| Compound | Symmetry | Theory | Result |
|---|---|---|---|
| CaInGa4 | #191 | DFT (r2SCAN) | average Bader volume per Ca atom 14.4 Å³; average Bader volume per In atom 21.5 Å³; average Bader volume per Ga atom 21.9 Å³ |
| Ti6InGe | #38 | DFT (r2SCAN) | average Bader volume per Ti atom 14.3 Å³; average Bader volume per In atom 26.2 Å³; average Bader volume per Ge atom 24.8 Å³ |
| C36H26Cl2N2O8 | P-1 | r2SCAN+rVV10 | average Bader volume per C atom 9.8 Å³; average Bader volume per H atom 5.3 Å³; average Bader volume per O atom 17.2 Å³; average Bader volume per N atom 13.7 Å³; average Bader volume per Cl atom 28.2 Å³ |
| RbPbSb | #62 | r2SCAN+rVV10 | average Bader volume per Rb atom 30.3 Å³; average Bader volume per Pb atom 37.4 Å³; average Bader volume per Sb atom 47.7 Å³ |
| ScZrSnC | #186 | DFT (r2SCAN) | average Bader volume per Sc atom 11.0 Å³; average Bader volume per Zr atom 14.1 Å³; average Bader volume per Sn atom 30.9 Å³; average Bader volume per C atom 16.5 Å³ |
| Y3Co3Si7 | #38 | DFT (r2SCAN) | average Bader volume per Y atom 14.5 Å³; average Bader volume per Co atom 15.2 Å³; average Bader volume per Si atom 16.7 Å³ |
| YTi2Pd9 | P4/mmm | DFT (r2SCAN) | average Bader volume per Y atom 13.0 Å³; average Bader volume per Ti atom 9.7 Å³; average Bader volume per Pd atom 17.1 Å³ |
| Y2Pt6CuB | R-3m | DFT (r2SCAN) | average Bader volume per Y atom 14.7 Å³; average Bader volume per Pt atom 21.3 Å³; average Bader volume per Cu atom 11.8 Å³; average Bader volume per B atom 5.2 Å³ |
| Sc3Au2Zn4 | #12 | DFT (r2SCAN) | average Bader volume per Sc atom 11.5 Å³; average Bader volume per Au atom 26.6 Å³; average Bader volume per Zn atom 17.6 Å³ |
| Sc2NiIr | P4/mmm | DFT (r2SCAN) | average Bader volume per Sc atom 10.1 Å³; average Bader volume per Ni atom 18.9 Å³; average Bader volume per Ir atom 25.6 Å³ |
| Ni2RhPt3 | #123 | DFT (r2SCAN) | average Bader volume per Ni atom 9.9 Å³; average Bader volume per Rh atom 13.6 Å³; average Bader volume per Pt atom 16.2 Å³ |
| SrZr4(PO4)6 | #148 | DFT (r2SCAN) | average Bader volume per Sr atom 19.2 Å³; average Bader volume per Zr atom 10.1 Å³; average Bader volume per P atom 2.7 Å³; average Bader volume per O atom 17.0 Å³ |